r²SCAN run on O at the Σ9 (221)[1-10] symmetric tilt grain boundary in fcc Rh, interstitial, 4.62 solute atoms per nm² (remark: the solute changed the boundary's structure) finished: shortest oxygen-rhodium distance = 1.91 Å, q_Bader(O solute) = -0.85 e, Δδ_n (normal expansion, relative to clean GB) = 0.35 Å